Simulation summary

[binary-encounter-Bethe (BEB) theory on Hartree-Fock orbitals with an ωB97M-V threshold] gaseous WH6, name: tungsten hexahydride (remark: not checked against measurements; Hartree-Fock's electronic state may differ from DFT's): total ionisation cross section σ_ion for 100 eV electrons = 7.79 Å², total ionisation cross section σ_ion for 200 eV electrons = 5.97 Å², total ionisation cross section σ_ion for 500 eV electrons = 3.42 Å², total ionisation cross section σ_ion for 1000 eV electrons = 2.06 Å²